Calculated properties

AgAuSn (110) (F-43m), d_slab = 9.0 Å / mBEEF (remark: doubtful: it includes the strain energy of another functional's geometry) / surface energy: 0.63 J/m2
Ir₂Ni₃ (10-11) (R-3m), d_slab = 9.1 Å / DFT-PBEsol (remark: doubtful: two programs disagree under PBEsol) / magnetic moment: 0.22 μB/atom
CsB2TaO6 (Pmn21), Re substituting for Ta, 1 in 4 / DFT-HSE06 (remark: doubtful: the run may have ended in a false, metastable or unconverged electronic or spin state) / calculated widest gap near the Fermi level: 1.772 eV / calculated gap between filled and empty levels: 0.000 eV
Cu4Cd2SiGeSe4Te4 (P1) / DFT-r2SCAN / volume: 25.5 Å³/atom